DFT results

Ti3Ni2Sn3 in P3m1 by r2SCAN+rVV10 → energy of formation -0.4 eV per atom
copper(I) aluminate in I-4m2 by HSE → calculated band gap 3.0 eV
magnesium sulphide in F-43m, start: r²SCAN by GW (G0W0@r2SCAN) → calculated band gap 5.5 eV
Sc3AlO in Pm-3m, spin-orbit: if heavy by linear response in r2SCAN → electron-phonon coupling λ 0.41
Ti3SnN in Cmcm by r²SCAN → spin polarisation of the current, negative for the minority spin 0.00 %, lowest plasma frequency of any direction 1.66 eV, highest plasma frequency of any direction 4.13 eV, resistivity times mean free path 17.7 10⁻¹⁶ Ω m², resistivity times mean free path, along the best axis 8.7 10⁻¹⁶ Ω m², resistivity times mean free path, along the worst axis 49.3 10⁻¹⁶ Ω m²
Hg2VO3 in P-1 by r²SCAN → calculated least direct gap 1.43 eV
CsZnInAs2 in P21/c by HSE06+D3 → calculated band gap 0.7 eV
tetragonal lead(II) tellurite, temperature: 300 by r²SCAN → lattice thermal conductivity in its best direction at 300 K by the Boltzmann equation in r2SCAN 0.75 W/(m K), mean lattice thermal conductivity with one isotope of each element at 300 K by the Boltzmann equation in r2SCAN 0.71 W/(m K), share of the heat-carrying phonons' scattering that is by four-phonon collisions at 300 K by the Boltzmann equation in r2SCAN 20.4 %, free path beyond which half of the heat is carried at 300 K by the Boltzmann equation in r2SCAN 8.1 nm, lattice thermal conductivity along a at 300 K by the Boltzmann equation in r2SCAN 0.69 W/(m K), lattice thermal conductivity along b at 300 K by the Boltzmann equation in r2SCAN 0.69 W/(m K)
KVO2 in R-3m, temperature: 300 by Boltzmann equation in PET-OMat, on a structure that the potential relaxed and DFT didn't → share of the lattice thermal conductivity that is tunnelling between modes at 300 K by the Boltzmann equation in a learned potential 5.17 %, share of the heat-carrying phonons' scattering that is by four-phonon collisions at 300 K by the Boltzmann equation in a learned potential 7.8 %, free path beyond which half of the heat is carried at 300 K by the Boltzmann equation in a learned potential 6.2 nm, lattice thermal conductivity along a at 300 K by the Boltzmann equation in a learned potential 6.66 W/(m K), lattice thermal conductivity along b at 300 K by the Boltzmann equation in a learned potential 6.66 W/(m K), lattice thermal conductivity along c at 300 K by the Boltzmann equation in a learned potential 5.13 W/(m K)
germanium monoarsenide in P-3m1 by r2SCAN+D4 → shear modulus 23 GPa, Young's modulus 56 GPa
NiGaAlO4 in P4122 by Boltzmann equation in r2SCAN+U+rVV10 → share of the lattice thermal conductivity that is tunnelling between modes at 300 K by the Boltzmann equation in r2SCAN+U 1.29 %, mean width of the phonons, as a share of their frequency, at 300 K by the Boltzmann equation in r2SCAN+U 0.68 %
InGaSiSe2 in P3m1 by r2SCAN+rVV10 → volume 26 Å³ per atom
(1 1 1) BaPt5Si surface in P4/mmm by GGA-PBEsol (remark: perhaps lowered by a distortion) → surface energy 0.9 J/m²
Ta2W3Si10 in Cccm by r²SCAN → density 9.59 g/cm³, energy above competing phases 51 meV/atom, cohesive energy 6.09 eV/atom, states at Fermi level 0.15 per eV per atom
CaMn4O5 in P-1 by r2SCAN+U → energy of formation -2.2 eV per atom
Er2Mo2O7 in P1 by r2SCAN+U (remark: 4f moments left out) → net moment 0.0 μB per atom